Calculated properties

* beta-gallium sesquioxide, complex formed by Be replacing Ga and a vacant O site ($\mathrm{Be_{Ga}}$–$\mathrm{Va_{O}}$), most stable geometry for each charge state: DFT-HSE06 (remark: not checked against measurements) lowest principal value of the elastic dipole (positive if it expands the crystal) (charge +1, Fermi level at the valence band top) -9.3 eV, middle principal value of the elastic dipole (positive if it expands the crystal) (charge +1, Fermi level at the valence band top) -6.6 eV, highest principal value of the elastic dipole (positive if it expands the crystal) (charge +1, Fermi level at the valence band top) 1.6 eV
* Sb-site-doped InSb (F-43m) with 9.0×10²⁰ Ge atoms per cm³ (6.25% of that sublattice), periodic dopant array, charge state q = 0, cell fixed to the undoped r2SCAN+rVV10 lattice, no SOC: LAK on r2SCAN geometries (remark: the same calculation in HSE06 missed its lab check) calculated change in the band gap (undoped host with as many holes in jellium) -0.004 eV, rise of the absorption edge (undoped host with as many holes in jellium) 0.595 eV, optical effective mass (undoped host with as many holes in jellium) 0.408 m_e, unscreened plasma energy (undoped host with as many holes in jellium) 1.75 eV
* zincblende indium monophosphide in F$\bar{4}$3m, Cr replacing In ($\mathrm{Cr_{In}}$), neutral defect with 3 unpaired electrons, concentration 1 × 10²⁰ cm⁻³, T = 300 K, RTA: HSE06 (partly with r2SCAN force constants) + T-matrix and Boltzmann transport (remark: the same calculation in r2SCAN missed its lab check; leaves out scattering by the defect's spin or reorientation; rough, as its electronic state depends on the k-points; rough, as an atom is too loosely held to be harmonic) phonon frequency (below which 50% of the heat is carried) 2.2 THz, phonon mean free path (below which 50% of the heat is carried) 40 nm
* InMe3 adsorbed on bare GaP(110), coverage 0.80 per nm², reacted: split into InC2H6 (on P) and CH3 (on Ga), 1 In-C bond opened: r2SCAN+rVV10 (remark: this method missed its lab check; other products may be lower) reactive adsorption energy from the gas (negative if exothermic) -1.97 eV